Simulation summary

vdW-DF-C09 gives CoPt2NiGe4 (space group Pm) (+0.8% uniaxial strain along [100]) a density of states within about 0.2 eV of the Fermi level of 0.363 states/eV per atom, an energy relative to the unstrained cell of 0.243 meV/atom and a uniaxial stress, positive in tension of 0.739 GPa.